Simulation summary

Compound  Symmetry  System  Functional  Remark  Computed bandgap energy [eV]
orthorhombic BiSbSe3  Pmn21, No. 31  atomically thin sheet, layer count 2  r²SCAN+D3(BJ)  -  0.99
Pt2CuZn  R-3m  (11-20) surface, 5.5 Å film  HSE06  -  0.00
trigonal ScAg2InO4(10-10) slab  P-3m1, No. 164  14.0-Å-thick slab  BLYP  -  0.82
orthorhombic Cs2CdTe2  Ibam, No. 72  -  PBEsol+D3  -  1.85
cubic Pu3Ga(311) slab  -  6.7-Å-thick slab  LDA  not the ground state  0.00
monoclinic HfTiZr2O2  Pm, No. 6  -  HSE06  -  0.00
HfNiSi  R-3m  -  r2SCAN  -  0.22
monoclinic RuCo2Ni2Al5(11-20) slab  Cm, No. 8  8.1-Å-thick slab  HISS  -  0.00
IrRhZnSi  F-43m  (110) surface, 10.4 Å film  HSEsol  -  0.00
orthorhombic NbSi2C3  Imm2, No. 44  -  PBEsol  -  0.00
cubic K2MnH6(110) slab  Fm-3m, No. 225  11.4-Å-thick slab  HSE06  -  4.16
tetragonal Ti2MoSb(110) slab  P4/mmm, No. 123  7.2-Å-thick slab  HISS  -  0.00
tetragonal TaPd5Zn4  P4/mmm, No. 123  -  vdW-DF2  -  0.00
BaPdCl4  Pbcn  (010) surface, 18.6 Å film  PBEsol  -  1.41
tetragonal RuPt2  I4/mmm, No. 139  -  HSE06  -  0.00
tetragonal Mg2HgZnS4  I-42m, No. 121  -  HSE06  -  2.80